Computed values

| Compound | System | Method | Remark | Oxygen-17 quadrupolar coupling C_Q [MHz] | Asymmetry η_Q of the quadrupole coupling tensor |
|---|---|---|---|---|---|
| Ga₂O₃ (amorphous) | O atom (bonded to 3 Ga; 3.91 Å from the defect) at interstitial H (charge +1; as a hydroxyl; nearest metals Ga at 2.4 Å, Ga at 2.4 Å, Ga at 2.6 Å, Ga at 2.7 Å and Ga at 3.4 Å) | r2SCAN meta-GGA | such values missed their lab check; a learned potential made the glass | 5.57 | 0.47 |